Simulation summary

- baddeleyite-type hafnium(IV) oxide, O-site F adjacent to Hf-site Lu, charge -1, spin 1/2, on the O site with 3 Hf at a mean 2.08 Å, about C1 symmetry, nucleus: Lu with 6 O at 2.14 to 2.32 Å and 1 F at 2.23 Å, part of the defect, 4.22 Å from the atom with the most spin: DD-PBE0 on HSE06 geometries local spin population from Voronoi analysis 0.000 electrons